DFT results

Within PBEsol ΔSCF on r2SCAN+rVV10 geometries, a surface Si atom (bonded to 3 Si, and to C of the adsorbate; 1.9 Å below the adsorbate-free surface's top heavy atom) beside reacted CF2 (turned into C2H3F2 (with CH3 from the slab, on Si)) on Si(111), with one CH3 on each top Si atom (coverage 0.87 per nm²) (remark: other products may be lower) is found to have a Si 2p3/2 BE (vs. E_vac of the adsorbate-free surface, one-point calibration to experiment) of 103.55 eV and a XPS chemical shift of Si 2p3/2 from the substrate component of 0.35 eV.
A surface Si atom (bonded to 4 Ni and Si, and to O of the adsorbate; level with the adsorbate-free surface's top heavy atom) beside intact adsorbed AlMe2(OiPr) on bare NiSi(010), in the setting Pnma, whose b is the shortest axis (coverage 0.44 per nm²) was studied in r2SCAN ΔSCF on r2SCAN+rVV10 geometries (remark: its lab check passed, but had no case like this; the thin slab distorts; the surface is metastable, as it has a lower form; at best metastable, as a reacted form is lower), where its BE(Si 2p3/2) relative to the Fermi edge with single-line experimental calibration equals 100.11 eV, its XPS chemical shift of Si 2p3/2 from the substrate component equals 0.55 eV, its Si 2p3/2 CLS in the initial-state approximation, relative to the substrate peak equals 0.34 eV and its final-state contribution to the Si 2p3/2 core-level shift relative to the substrate peak equals 0.21 eV.